Sr$_2$CaIn$_2$As$_4$ [P$\bar{1}$], point defect v$_\text{Ca}^{0}$, 36-atom simulation cell, with respect to the elemental phases by MACE-MPA-0+D3(BJ) (machine-learned potential) (remark: doubtful: the cell's symmetry or starting geometry may have kept it from a lower structure) → formation energy E$_f$ 2.43 eV
Au$_3$In$_4$Sn$_2$(100) surface [I$\bar{4}$m2], slab thickness = 7.0 Å by r2SCAN+SOC (remark: doubtful: the cell's symmetry or starting geometry may have kept it from a lower structure) → workfunction 4.35 eV
beta-RbCrCl$_3$(100) surface, slab thickness = 18.0 Å by HSE06 (remark: not the ground state) → nearest-neighbor distance averaged over all atoms 2.583 Å, slab thickness between the outermost nuclei 16.38 Å, shortest interatomic distance 2.372 Å
TiPdCuIn(110) surface [F$\bar{4}$3m], slab thickness = 6.7 Å by MACE-MPA-0 (machine-learned potential) → surface energy γ 1.22 J/m²